First-principles data

compound; space group; case; method; remark; result
orthorhombic Nb2BaO6; Pbam; Nb_i; hybrid DFT (HSE06); further charges may be stable; "trap level E_t − E_v (+5/+3) 2.85 eV; trap depth E_c − E_t (+5/+3) 1.23 eV; trap level E_t − E_v (+3/+2) 3.19 eV; trap depth E_c − E_t (+3/+2) 0.89 eV; trap level E_t − E_v (+2/+1) 3.58 eV; trap depth E_c − E_t (+2/+1) 0.50 eV"
CsTmZnSe3; Cmcm; N on Se's site, site 4c at 0 0.95 0.25, in the growth that favours it most; r2SCAN+rVV10 with HSE06 band edges; further charges may be stable; "formation energy E_f of the defect with charge +2 for a Fermi level at the top of the valence band 3.14 eV; formation energy E_f of the defect with charge +1 for a Fermi level at the top of the valence band 3.11 eV; formation energy E_f of the defect with charge 0 for a Fermi level at the top of the valence band 2.31 eV; formation energy E_f of the defect with charge -1 for a Fermi level at the top of the valence band 2.73 eV"
tetragonal La4Si2O7Se3; I41/amd; N_Se, Wyckoff position 4b at (0, 0.25, 0.38), most favourable chemical potential limit for the defect; r2SCAN with HSE06 band edges; further charges may be stable; formation energy for E_F in the middle of the band gap 2.82 eV
orthorhombic AlGa2N3; Imm2; N_i; hybrid DFT (HSE06); -; "trap level E_t − E_v (+2/+1) 0.27 eV; trap depth E_c − E_t (+2/+1) 3.50 eV; trap level E_t − E_v (+1/0) 2.31 eV; trap depth E_c − E_t (+1/0) 1.46 eV; trap level E_t − E_v (0/-1) 2.63 eV; trap depth E_c − E_t (0/-1) 1.14 eV"
cubic Ag8Ca19N7 (100); Fm-3m; Ag4N-terminated, with 5 Ca beneath; DFT (r2SCAN); -; "out-of-plane displacement of outer nitrogen atoms (positive away from the slab centre) -0.03 Å; out-of-plane displacement of outer silver atoms (positive away from the slab centre) -0.38 Å"
tetragonal InRh2La2 (201); P4/mbm; Rh-terminated, with La beneath; DFT (r2SCAN); -; electron work function 3.18 eV
tetragonal InAgSe2; -; V_Se^×, selenium-rich environment; r2SCAN+rVV10; -; E_f 2.08 eV
CuAu-I ordered In0.5Ga0.5As; P-4m2; V_In; r2SCAN+rVV10 with HSE06 band edges; -; "ZPL of the conduction-band-to-defect transition (initial charge state -1) 0.44 eV; relaxation energy for electron capture in charge state -1 0.22 eV; average phonon energy for electron capture in charge state -1 18 meV; HR factor S, lower limit (e⁻ capture, charge state -1) 12.0; classical NMP barrier (e⁻ capture, initial charge state -1) 0.06 eV"
tetragonal Rh2LaCaN2 (001); P-4m2; terminated by a half layer of Ca, with RhN beneath; DFT (r2SCAN); -; specific surface energy 1.23 J/m^2
tetragonal ordered CoGa0.5Al0.5 (100); P4/mmm; CoAl-terminated, with CoGa beneath; DFT (r2SCAN); -; electron work function 4.93 eV
orthorhombic AlNaSiO4; Pca21; H_i; r2SCAN with HSE06 band edges; -; "trap level E_t − E_v (+1/-1) 4.63 eV; trap depth E_c − E_t (+1/-1) 1.89 eV"
orthorhombic InBiBa2Se5; Cmc21; Mg_In; r2SCAN+rVV10 with HSE06 band edges; further charges may be stable; "trap level E_t − E_v (+1/-1) 0.24 eV; trap depth E_c − E_t (+1/-1) 1.54 eV"